{"formula": "α-Al2O3(0001) slab with a fluorinated surface holding 15.3 F per nm²", "case": "reaction Al(CH3)* + F* + CH4(g) → Al(CH3)2* + HF(g) at a top Al atom (originally bonded to 3 O and 3 F), in-plane supercell area: 1.37 nm2", "xc": "rev-vdW-DF2//r²SCAN+rVV10", "remark": "not checked against measurements", "energy of reaction for ligand uptake [eV]": 3.14}
{"formula": "bare CuO(111) surface", "case": "reaction Cu(acac)* + Hacac(g) → Cu(acac)2* + H* (on O) at a top Cu atom (originally bonded to 3 O), in-plane supercell area: 1.39 nm2", "xc": "HSE06-D3(BJ)//r²SCAN+rVV10", "remark": "not checked against measurements; a state may be metastable; crowded by its periodic images; r2SCAN+rVV10 distorts this crystal's cell", "energy of reaction for ligand uptake [eV]": -1.23}
{"formula": "bare (10-10) surface of wurtzite ZnO", "case": "reaction ZnCl2* + CH3CN(g) → ZnCl2(CH3CN)* at a top Zn atom (originally bonded to 3 O), in-plane supercell area: 1.34 nm2", "xc": "r²SCAN+rVV10", "remark": "not checked against measurements; a state may be metastable", "energy of reaction for ligand uptake [eV]": -0.81}
{"formula": "amorphous-phase HfOF2", "case": "reaction HfCl* + F* + SiCl4(g) → HfCl2* + SiFCl3(g) at a top Hf atom (originally bonded to 6 F), in-plane supercell area: 1.39 nm2", "xc": "r²SCAN+rVV10", "remark": "not checked against measurements; one site of one small amorphous model", "energy of reaction for ligand uptake [eV]": -0.43}
{"formula": "α-AlF3(01-12) plus one AlF3 unit", "case": "reaction Al(CH3)* + F* + CH4(g) → Al(CH3)2* + HF(g) at the added Al atom (originally bonded to 5 F), in-plane supercell area: 1.92 nm2", "xc": "ωB97M-V//r²SCAN+rVV10", "remark": "not checked against measurements", "energy of reaction for ligand uptake [eV]": 2.37}
{"formula": "chlorinated m-HfO2(-111) with 9.2 Cl/nm²", "case": "reaction HfH3* + Cl* + H2(g) → HfH4* + HCl(g) at a top Hf atom (originally bonded to 4 O and 3 Cl), in-plane supercell area: 1.31 nm2", "xc": "HSE06-D3(BJ)//r²SCAN+rVV10", "remark": "not checked against measurements; includes the strain of a crowded layer; may include a rearrangement of the surface", "energy of reaction for ligand uptake [eV]": 1.81}
{"formula": "MgCl2(10-14)", "case": "reaction Mg* + Cl* + HNMe2(g) → Mg(NMe2)* + HCl(g) at a top Mg atom (originally bonded to 5 Cl), 1.56 nm² cell", "xc": "ωB97M-V//r²SCAN+rVV10", "remark": "not checked against measurements", "energy of reaction for ligand uptake [eV]": 1.09}
{"formula": "CuCl2(001) surface", "case": "reaction Cu* + NMe3(g) → Cu(NMe3)* at a top Cu atom (originally bonded to 4 Cl), in-plane supercell area: 1.67 nm2", "xc": "r²SCAN+rVV10", "remark": "not checked against measurements; a lower magnetic state may exist; a state may be metastable", "energy of reaction for ligand uptake [eV]": -0.42}
{"formula": "NiCl2(10-14) with one added NiCl2 unit", "case": "reaction Ni(NH3)* + NH3(g) → Ni(NH3)2* at the added Ni atom (originally bonded to 4 Cl), 1.44 nm² cell", "xc": "RPBE//r²SCAN+rVV10", "remark": "not checked against measurements", "energy of reaction for ligand uptake [eV]": -0.58}
{"formula": "LaF3(0001) surface", "case": "reaction La(OCH3)* + F* + CH3OH(g) → La(OCH3)2* + HF(g) at a top La atom (originally bonded to 9 F), in-plane supercell area: 1.33 nm2", "xc": "r²SCAN+rVV10", "remark": "not checked against measurements", "energy of reaction for ligand uptake [eV]": 0.53}
{"formula": "amorphous-phase ZrF4", "case": "reaction Zr* + F* + Hacac(g) → Zr(acac)* + HF(g) at a top Zr atom (originally bonded to 6 F), in-plane supercell area: 1.39 nm2", "xc": "r²SCAN+rVV10", "remark": "not checked against measurements; one site of one small amorphous model", "energy of reaction for ligand uptake [eV]": -0.72}
{"formula": "YF3(010) surface", "case": "reaction Y(NMe2)* + F* + HNMe2(g) → Y(NMe2)2* + HF(g) at a top Y atom (originally bonded to 8 F), in-plane supercell area: 1.66 nm2", "xc": "ωB97M-V//r²SCAN+rVV10", "remark": "not checked against measurements; a state may be metastable", "energy of reaction for ligand uptake [eV]": 1.50}
{"formula": "amorphous-phase AlOF", "case": "reaction Al* + F* + HCl(g) → AlCl* + HF(g) at a top Al atom (originally bonded to 4 F and 2 O), restructured surface, 1.39 nm² supercell", "xc": "r²SCAN+rVV10", "remark": "not checked against measurements; one site of one small amorphous model", "energy of reaction for ligand uptake [eV]": 0.23}
{"formula": "InF3(01-12) surface", "case": "reaction In(acac)2* + F* + Sn(acac)2(g) → In(acac)3* + SnF(acac)(g) at a top In atom (originally bonded to 6 F), in-plane supercell area: 1.17 nm2", "xc": "ωB97M-V//r²SCAN+rVV10", "remark": "not checked against measurements; a state may be metastable; crowded by its periodic images", "energy of reaction for ligand uptake [eV]": 0.61}
{"formula": "HfF4(100) surface", "case": "reaction Hf(OCH3)2* + F* + CH3OH(g) → Hf(OCH3)3* + HF(g) at a top Hf atom (originally bonded to 6 F), in-plane supercell area: 1.52 nm2", "xc": "ωB97M-V//r²SCAN+rVV10", "remark": "not checked against measurements; a state may be metastable", "energy of reaction for ligand uptake [eV]": 0.37}
{"formula": "ZrO2(-111) (monoclinic, fluorinated surface, 18.0 F/nm²)", "case": "reaction Zr* + F* + Ga(NMe2)3(g) → Zr(NMe2)* + GaF(NMe2)2(g) at a top Zr atom (originally bonded to already come out onto the surface, 6.4 Å from its site, and has 6 F), restructured surface, 1.33 nm² supercell", "xc": "HSE06-D3(BJ)//r²SCAN+rVV10", "remark": "not checked against measurements; includes a rearrangement of the surface; the surface has many rebuilt forms, and lower ones may exist; the surface is metastable, as it has a lower form", "energy of reaction for ligand uptake [eV]": 0.03}